Simulation summary

| Crystal | Case | Method | Remark | Result |
|---|---|---|---|---|
| surface reaction MoF5* + SiH3* ⟶ MoF4* + SiH3F* on the Si-terminated Mo5Si3(110) slab | - | RPBE//rev-vdW-DF2 | - | activation energy relative to the separately adsorbed reactants 1.58 eV |
| the reaction cyclo[CCH2CH2CHCCH2CHCH]* + O* → cyclo[CCH2CHCHCCH2CHCH]* + OH* on Rh(100) | - | rev-vdW-DF2 | this method missed its lab check | activation energy relative to the separately adsorbed reactants 1.13 eV |
| reaction Ir(EtCp)(cod)* + O* → Ir(cyclo[C(CH2CH2)CHCHCHCH])(cod)* + OH* on Ir(100) | cod: 1,5-cyclooctadiene | optB88-vdW//rev-vdW-DF2 | the same calculation in rev-vdW-DF2 missed its lab check; a lower path, on which other bonds change too, may exist | activation energy relative to the separately adsorbed reactants 1.11 eV |
| reaction CH3NCH* + O* → CH3NC* + OH* on the Ni(111) surface | - | optB88-vdW//rev-vdW-DF2 | the same calculation in rev-vdW-DF2 missed its lab check | activation energy relative to the separately adsorbed reactants 1.37 eV |
| reaction Ru(Me-amd)2(CO)2* + O* → Ru(CH3NC(CH3)NCH2)(Me-amd)(CO)2* + OH* on Ru(0001) precovered with 5.0 O per nm² | 1.59 nm² cell, Me-amd: N,N'-dimethylacetamidinate | r²SCAN+rVV10//rev-vdW-DF2 | the same calculation in rev-vdW-DF2 missed its lab check on clean surfaces' barriers | activation energy relative to the separately adsorbed reactants 1.51 eV |
| surface step MoI4* + Si* → MoI3* + SiI* on the Si-terminated Mo3Si(110) surface carrying 8.9 preadsorbed Si per nm² | 1.35 nm² cell | optB88-vdW//rev-vdW-DF2 | the same calculation in rev-vdW-DF2 missed its lab check on clean surfaces' barriers | activation energy relative to the separately adsorbed reactants 0.50 eV |
| the reaction N2H4* + Br* → NH2NH* + HBr* on Hf/N-terminated HfN(100) | - | r²SCAN+rVV10//rev-vdW-DF2 | the same calculation in rev-vdW-DF2 missed its lab check; freeing the products takes more than this barrier; the path's real top is probably higher; probably too high; only an estimate, as no saddle converged; a reactant or product has no intact minimum | activation energy relative to the separately adsorbed reactants 1.81 eV |
| step MoOCl4* + Si* → MoOCl3* + SiCl* on Si-terminated tetragonal MoSi2(112) at a pre-existing Si coverage of 16.9 per nm² | 1.24 nm² cell | r²SCAN+rVV10//rev-vdW-DF2 | the same calculation in rev-vdW-DF2 missed its lab check on clean surfaces' barriers; the surface itself rearranges; the layer rearranges into a lower form than its reference; the layer has a lower arrangement that the search missed; the barrier may be too high, as the path starts above the reactants' lowest state; the barrier may be too low, as DFT didn't follow the whole path; DFT didn't follow the whole path | activation energy relative to the separately adsorbed reactants 1.53 eV |
| reaction MoI2* + H* → MoI* + HI* on the Mo(111) surface | - | rev-vdW-DF2 | this method missed its lab check | activation energy relative to the separately adsorbed reactants 2.49 eV |
| Nb(CH3)3Cl2* + H* → Nb(CH3)2Cl2* + CH4* on Si-terminated NbSi2(10-12) with a H precoverage of 9.8 per nm² | 1.53 nm² cell | r²SCAN+rVV10//rev-vdW-DF2 | the same calculation in rev-vdW-DF2 missed its lab check on clean surfaces' barriers; the layer rearranges into a higher form than its reference, and a lower one may exist | activation energy relative to the separately adsorbed reactants 0.47 eV; ΔΔE_TS (covered − clean, each vs. gas phase) 0.64 eV |
| reaction of adsorbed H2O with adsorbed iodine to form adsorbed HI and adsorbed OH on Al/Cu-terminated θ-CuAl2(101) | - | r²SCAN+rVV10//rev-vdW-DF2 | the same calculation in rev-vdW-DF2 missed its lab check | activation energy relative to the separately adsorbed reactants 0.98 eV |
| reaction Cu(CH3)* + H* → Cu* + CH4* on Al/Cu-terminated η2-CuAl(001) (axes b < c < a) | - | r²SCAN+rVV10//rev-vdW-DF2 | the same calculation in rev-vdW-DF2 missed its lab check; a lower minimum lies just before the saddle | activation energy relative to the separately adsorbed reactants 1.12 eV |
| reaction Co(Me-amd)2* + H* → Co(Me-amd)* + HMe-amd* on Co/Si-terminated CoSi2(110) | HMe-amd: N,N'-dimethylacetamidine, Me-amd: N,N'-dimethylacetamidinate | rev-vdW-DF2 | this method missed its lab check; the saddle is only one stage's, and another may be higher; DFT didn't follow the whole path | activation energy relative to the separately adsorbed reactants 1.08 eV |
| the reaction HfF4* + Si* → HfF3* + SiF* on Si-terminated HfSi(210) (axes b < c < a) | - | optB88-vdW//rev-vdW-DF2 | the same calculation in rev-vdW-DF2 missed its lab check; the saddle is only one stage's, and another may be higher; the barrier may be too low, as DFT didn't follow the whole path; DFT didn't follow the whole path | activation energy relative to the separately adsorbed reactants 1.17 eV |
| reaction Pt(CH3)3(Cp)* + H* → Pt(CH3)3* + CpH* on Pt(111) | - | rev-vdW-DF2 | this method missed its lab check; only an estimate, as no saddle converged | activation energy relative to the separately adsorbed reactants 0.67 eV |
| surface step Si2H6* + Cl* → SiH3SiH2* + HCl* on the Si/Ti-terminated (0001) face of Ti5Si3 | - | rev-vdW-DF2 | this method missed its lab check; the program warned about an electronic state; a much lower path may exist | activation energy relative to the separately adsorbed reactants 3.21 eV |
| the reaction AlH2* + NiCl2* → AlH2Cl* + NiCl* on Al-terminated Ni2Al3(10-11) | - | r²SCAN+rVV10//rev-vdW-DF2 | the same calculation in rev-vdW-DF2 missed its lab check | activation energy relative to the separately adsorbed reactants 0.83 eV |
| reaction Cu(P(CH3)3)(Cp)* + O* → Cu(P(CH3)3)* + cyclo[CH(O)CHCHCHCH]* on Cu(111) | - | optB88-vdW//rev-vdW-DF2 | the same calculation in rev-vdW-DF2 missed its lab check; only an estimate, as no saddle converged; the top lies below the separated reactants or products | activation energy relative to the separately adsorbed reactants 0.39 eV |
| the reaction Co(iPr-amd)2* + H* → Co(iPr-amd)* + HiPr-amd* on Co/Si-terminated CoSi(100) precovered with 10.2 H per nm² | 1.56 nm² cell, HiPr-amd: N,N'-diisopropylacetamidine, iPr-amd: N,N'-diisopropylacetamidinate | RPBE//rev-vdW-DF2 | close to its periodic image, so may depend on the cell's size; the barrier may be far too high, as the path may not begin at the reactant's lowest pose | activation energy relative to the separately adsorbed reactants 1.39 eV |
| reaction Zr(N(CH3)2)3(Cp)* + H* → Zr(N(CH3)2)3* + CpH* on Al-terminated D023-ZrAl3(110) | - | rev-vdW-DF2 | this method missed its lab check; a lower path, on which other bonds change too, may exist; a lower minimum lies just before the saddle | activation energy relative to the separately adsorbed reactants 1.27 eV |
| reaction H2* + Cl* → HCl* + H* on Si-terminated tetragonal WSi2(112) precovered with 8.0 Cl per nm² | 1.24 nm² cell | RPBE//rev-vdW-DF2 | the surface itself rearranges; the layer rearranges into a lower form than its reference; the layer has a lower arrangement that the search missed; the barrier may be too high, as the path starts above the reactants' lowest state; may include a further rebuilding of the surface; DFT didn't follow the whole path | activation energy relative to the separately adsorbed reactants 1.78 eV |
| reaction Si2H6* + F* → SiH3SiH2* + HF* on Si-terminated C54-TiSi2(111) precovered with 15.4 F per nm² | 1.36 nm² cell | optB88-vdW//rev-vdW-DF2 | the same calculation in rev-vdW-DF2 missed its lab check on clean surfaces' barriers; the surface itself rearranges; the layer rearranges into a lower form than its reference; it may split as it lands; an adsorbed state may be short-lived; the layer has a lower arrangement that the search missed; may include a further rebuilding of the surface | activation energy relative to the separately adsorbed reactants 2.30 eV |